First-principles data

LaPbO$_{2}$Cl [P2$_{1}$/m, #11], barium at the lanthanum position, 1/6 substitution
functional: HSE12
computed widest gap near the Fermi level: 3.493 eV
computed gap between filled and empty levels: 1.098 eV
net spin moment of the cell: 1 μB
largest spin moment on one atom: 0.277 μB

Hf$_{4}$CoP [P4/mcc, #124], (101) facet, 4.0 Å thin film
functional: GGA-PBEsol
density of states within about 0.2 eV of the Fermi level: 1.035 states/eV per atom

TiPtTe$_{4}$ [P$\bar{3}$m1, #164], bismuth at the platinum position, 1/4 substitution
functional: r2SCAN+D3(BJ)
substitution energy: 2.1 eV

Mo$_{2}$V$_{2}$S$_{5}$Te$_{3}$ [Cm, #8], selenium at the tellurium position (site 3 of 3), 1/6 substitution
functional: rVV10
density of states within about 0.4 eV of the Fermi level: 0.596 states/eV per atom

MoN [P3m1, #156], tin at the molybdenum position, 1/18 substitution
functional: r2SCAN+SOC
substitution energy: 3.5 eV

HgSnBi$_{2}$ [Fm$\bar{3}$m, #225]
functional: r2SCAN meta-GGA
volume: 29 Å³/atom

K$_{2}$FeNiCl$_{6}$ [C2, #5]
functional: GGA-PBEsol
net magnetic moment: 0.6 μB/atom

La3RuIn [P63/mmc]
functional: BLYP
density of states within about 0.2 eV of the Fermi level: 0.661 states/eV per atom

Fe$_{4}$PtPd$_{3}$ [Pmma, #51], neutral platinum on the palladium site (site 3 of 3), vs. pure elements, 32 atoms/cell
functional: r2SCAN meta-GGA
formation energy: -0.4 eV

SrO4Cl2 [Ccce]
functional: HSE06+D3
computed smallest direct gap: 4.450 eV

Bi$_{2}$Sb$_{4}$STe$_{8}$ [P1, #1], indium at the bismuth position (next to 2 S and 4 Te), 1/4 substitution
functional: r2SCAN+D3(BJ)
lattice constant a: 4.289 Å
lattice constant b: 10.64 Å
lattice constant c: 11.23 Å
mean distance from the doped site to its 6 nearest neighbours: 2.904 Å
change in volume per atom: -0.310 %

TaNb$_{2}$ [I4/mmm, #139], (001) facet, 14.8 Å thin film
functional: GGA-PBEsol
work function: 3.8 eV